α-B (space group R-3m) by HSE06 => theoretical maximum gap around the Fermi energy 2.116 eV, theoretical E_LUMO − E_HOMO 2.116 eV; vs experimental value: B (β, R-3m): band gap = 1.5 eV (300 K)
Ag₂NiGaF₈ (space group Cmmm) by PBEsol => atomic volume 13 Å³ per atom
thortveitite-type Sc₂Ge₂O₇, Cr substitutional on Ge (Cr(Ge)), 1 out of 6 by r2SCAN+rVV10 (remark: doubtful: it includes the strain energy of another functional's geometry) => substitutional energy -0.6 eV
Mg₂LaPt (space group Cmcm), In substitutional on Mg (In(Mg)), 1 out of 12 by MACE-MPA-0 (machine-learned potential) => substitutional energy -0.3 eV
BaPdIn (space group P213) by PET-OMat-S (machine-learned potential) => formation energy -0.6 eV per atom
VMo₄ (space group C2/m) by LDA => electronic density of states near the Fermi level (within about 0.2 eV) 0.549 states/eV per atom
RbMoTeO6 (space group P312) by r²SCAN => a-axis length 5.331 angstrom, c-axis lattice parameter 6.168 angstrom, density ρ 4.429 g cm⁻³, mean NN distance 2.064 angstrom, shortest nearest-neighbor distance 1.951 angstrom
EuIrSn₂ (space group Cmcm), (0 0 1) facet, slab thickness = 7.5 Å by PBEsol => spin polarization near the Fermi level 52.23 %, maximum local spin moment 6.747 μB
ordered Ta₂W₂.₅Mo₀.₅ (space group P4/mmm) by rev-vdW-DF2 => electronic density of states near the Fermi level (within about 0.4 eV) 0.588 states/eV per atom
pyrite-type SiN₂, (1 1 0) facet, slab thickness = 6.3 Å by BEEF-vdW (remark: doubtful: it includes the strain energy of another functional's geometry) => E_surf 4.3 J m⁻²
Mn₃Sn₂, (101̄1) thin film, roughly 9 Å in thickness, outermost Sn sites occupied by Si by r²SCAN (remark: doubtful: the result may owe much to the strain of another method's geometry) => magnetic moment per atom 1.7 μB per atom
Pd₂In₃ (space group P4/mbm), (1 0 0) facet, slab thickness = 7.3 Å by PBEsol => E_vac − EF 4.5 eV